| formula | method | remark | result |
|---|---|---|---|
| a-Ti–Zr–Si–O (16.7 at.% Ti, 12 at.% Zr, 4.7 at.% Si and 66.7 at.% O) | r²SCAN | a learned potential made the glass | static relative permittivity 21.2 |
| a-AsSbSe (atomic ratio As:Sb:Se = 24:10:66) | r²SCAN+D3 | a learned potential made the glass | formation energy -0.0501 eV/atom |
| a-Al–Si–Ti–O (21.4 at.% Al, 12.5 at.% Si, 3 at.% Ti and 63.1 at.% O) | r²SCAN | a learned potential made the glass | static relative permittivity 7.90 |
| a-GeSeS (atomic ratio Ge:Se:S = 42:28:30) | r²SCAN with HSE06's shift | a learned potential made the glass | index of refraction at 1550 nm 2.724 |